DFT results

1. HfTi5Si4 in P4/m, tetragonal: r2SCAN mass per unit volume 5.644 g/cm³, average nearest-neighbor distance 2.527 angstrom, lattice parameter a 6.777 angstrom, c 3.396 angstrom, mean Hf–neighbor distance (4 nearest neighbors) 2.706 angstrom, mean Ti–neighbor distance (4 nearest neighbors) 2.613 angstrom
2. 2H-CuAlO2 in P63/mmc, Cd substituting for Cu, 1 in 8: r2SCAN total magnetic moment per cell 0.938 Bohr magnetons, largest local spin magnetic moment μ_spin 0.177 Bohr magnetons
3. β-NaFeO2-type lithium indium disulfide, (100) surface, 10.3 Å film: PBEsol conduction band minimum below the vacuum level 4.2 eV
4. Ni3Ge in I4/mmm, tetragonal, (100) surface, 9.0 Å film: PBEsol work function 4.9 eV
5. InSiTe3 in P-31m, trigonal, rhodium at the silicon position (RhSi), 1 in 6: rVV10 (remark: doubtful) total magnetic moment per cell 0.338 Bohr magnetons, largest local spin magnetic moment μ_spin 0.106 Bohr magnetons
6. TiTaPt2Al4 in Pmm2, orthorhombic, neutral titanium-site vacancy (VTi), 32-atom cell, from the pure elements: HSE06 (remark: doubtful: it includes the strain energy of another functional's geometry) E_f 1.4 eV
7. Ti4Si3Ge in P2/m, monoclinic: HSE06 N(E) within ~0.4 eV of EF 0.399 states/eV per atom
8. ZnSbI in Cmcm, orthorhombic, two-dimensional (2D) nanosheet, 1 layer: HSE12+SOC ionization potential (IP) 5.3 eV
9. perovskite zinc metagermanate in Pnma, orthorhombic, (100) surface, 7.6 Å film: HSE06 theoretical direct gap Eg,dir 3.321 eV
10. NiPt3Si4 in Pm, monoclinic: PET-OMat-S (machine-learned potential) Hill shear modulus 63.95 GPa, Hill-averaged Young's modulus 170.5 GPa, max. Γ phonon freq. (computed cell) 426.3 cm^-1, E_mix (ref. NiSi and PtSi, both Pnma) 5.617 meV/atom, Poisson's ratio (Hill) 0.333, polycrystalline longitudinal elastic wave velocity vl 4.865 km s⁻¹
11. lead monotelluride, (11-20) thin film, about 11 Å thick: HSE06 theoretical band gap Eg 0.2 eV
12. NaFeO6I in P312, trigonal, (11-20) surface, 5.0 Å film: r²SCAN+rVV10 surface energy per unit area 1.1 J/m^2